formula & case & theory & remark & result \\
\hline
polar orthorhombic (Pca21) ZrO2 with Al on 3.12% of the cation sites, Sc on 3.12% of the cation sites and compensating vacancies on 1.56% of the O sites & stress-free, one quasi-random Zr30AlScO63 cell & r²SCAN & not checked against measurements & mean electronic dielectric constant 4.96 \\
low-density non-crystalline InGaZnO4 (mass density 5.24 g/cm³) & In atom (bonded to 5 O; 3.65 Å from the defect) at an O vacancy (charge +2; the missing O was bonded to 2 In and 2 Zn; nearest metals Zn at 2.3 Å, In at 2.5 Å, Zn at 3.1 Å, Ga at 3.3 Å and In at 3.3 Å) & LAK on r2SCAN geometries & such values missed their lab check, which had only other elements; a learned potential made the glass & ¹¹⁵In nuclear quadrupole coupling constant (C_Q) -129 MHz \\
clean W(110) & tetrakis(dimethylamido)hafnium adsorbed on a full inhibitor layer of butylphosphonic acid (bound by BuPO3H2 → PC4H10O3* + ½ H2; 5.4 per nm²), less one molecule per cell,, 1.48 nm² cell & transition-state theory on optB88-vdW//r2SCAN+rVV10 & not checked against measurements; the reference layer relaxed to a lower form; with estimated vibrations & common logarithm of k_des in s⁻¹ for the molecularly adsorbed species leaving intact at 150 °C 9.7; common logarithm of k_des in s⁻¹ for the molecularly adsorbed species leaving intact at 250 °C 11.5; common logarithm of k_des in s⁻¹ for the molecularly adsorbed species leaving intact at 350 °C 12.7 \\
5-layer stack of WS2 in AbA CaC BcB CaC AcA stacking & sites lettered from the bottom, anions in capitals & rev-vdW-DF2 with spin-orbit coupling & not checked against measurements & CBM energy at 0.53 of the distance from Γ to K, referenced to the top-surface vacuum level -4.413 eV; CBM weight on layer 1 from the bottom 5 %; CBM weight on layer 2 from the bottom 23 %; CBM weight on layer 3 from the bottom 45 %; CBM weight on layer 4 from the bottom 23 %; CBM weight on layer 5 from the bottom 4 % \\
elementary step TiHNCl* → TiHN* + Cl* at the N/Ti-terminated (100) surface of TiN & - & optB88-vdW//rev-vdW-DF2 & this method puts whole depositions too far uphill & reaction energy for separately adsorbed reactants and products 1.25 eV \\
defect complex of an oxygen vacancy and an added fluorine atom near the a-SiO2/a-InGaZnO4 heterointerface (model 2) & 0.5 Å into the amorphous SiO2 from interface 2 & HSE & one site in one model; includes a wider rearrangement of the stack; not checked against measurements & binding energy of F relative to interstitial F at 5.4 Å into the amorphous SiO2, positive for bound, E_F at the a-InGaZnO4 VBM 2.29 eV; F dissociation energy to interstitial F 5.4 Å into a-SiO2, E_F at mid-gap of a-InGaZnO4 3.60 eV; E_bind (> 0 if bound) relative to interstitial F 5.4 Å into amorphous SiO2, E_F at CBM (a-InGaZnO4) 4.26 eV \\
the fifth transition state in the aqueous cleavage of the Si-N bond of Si(NHSiH3)2(NH2)-NH2 (a cluster model of silicon nitride) by water (helped by H3PO4) & 3 further explicit waters, etchant at 1 mol/L, associative path; at this point: Si-O breaks & B3LYP-D4/C-PCM & - & length of the Si–N bond to the leaving group 1.931 Å; imaginary frequency (absolute value) 61 1/cm \\
hydrogenated amorphous silicon carbonitride (SiCN:H) with 39% H (modelled as Si36N22C28H54) & reaction Si-H + HBr → Si-Br + H2 of one molecule with one Si-H bond, at one 1.49 Å bond picked as typical, with the attacked Si bonded to 2 H and 2 C, and the leaving H to 1 Si & PBE0-D3(BJ) on r2SCAN+rVV10 geometries & the same calculation in r2SCAN+rVV10 missed its lab check on reaction energies; the glass is a bond-switching model & reaction energy (relative to the gas-phase molecule and pristine glass, by-product in the gas phase, negative if exothermic) -0.89 eV \\
bare Rh(111) & surface Rh atom (bonded to H and 9 Rh, and to Si of the adsorbate; 0.1 Å above the adsorbate-free surface's top heavy atom; one of 3 alike) beside reacted SiH3(NMe2) (split into C2H6NSi (on Rh) and 3 × H (on Rh)), coverage 1.01 per nm² & r2SCAN ΔSCF on r2SCAN+rVV10 geometries & its lab check passed, but had no case like this; other products may be lower & Rh 3d5/2 binding energy (referenced to the Fermi level, calibrated to one measured line) 307.05 eV; Rh 3d5/2 CLS relative to the substrate component -0.17 eV; initial-state Rh 3d5/2 chemical shift referenced to the substrate signal -0.43 eV; final-state contribution to the Rh 3d5/2 core-level shift relative to the substrate peak 0.26 eV \\
amorphous HfO2 surface bearing 6.7 OH groups per nm² & reaction O-H* + MoCl5 → O-MoCl4* + HCl at a full inhibitor layer of aniline (bound by aniline + OH* → C6H6N* + H2O; 4.2 per nm²), less one molecule per cell,, 1.19 nm² cell, gas at 10 Pa & transition-state theory on HSE06-D3(BJ)//r2SCAN+rVV10 & not checked against measurements; one patch of a glass that a learned potential made; with estimated vibrations & Arrhenius activation energy of the reaction from the adsorbed state at 400 °C 0.74 eV; log10 of the forward rate constant from the adsorbed state (s⁻¹) at 400 °C 8.0; base-10 logarithm of the reactive sticking coefficient, 400 °C 0.0 \\
an intermediate of the gas-phase ligand exchange Al(CH3CH(CH3)O)(CH3)2 + AlH3 → AlH(CH3)2 + AlH2(CH3CH(CH3)O) & singlet, with both the old and the new bonds & ωB97M-V//ωB97X-D3(BJ) & not checked against measurements & enthalpy relative to the separated reactants at 298 K -188.3 kJ/mol \\
bond scission of adsorbed BH2 that gives BH* and H* on cobalt (0001) & - & harmonic transition-state theory on r2SCAN+rVV10//rev-vdW-DF2 & the same calculation in rev-vdW-DF2 missed its lab check on barriers & log10(k_1/s⁻¹), forward step, T = 200 °C 11.7; log10(k_1/s⁻¹), forward step, T = 300 °C 12.0; log10(k_1/s⁻¹), forward step, T = 400 °C 12.3; 300 °C reverse rate constant per site at unit coverages, log10(k/s⁻¹) 11.8 \\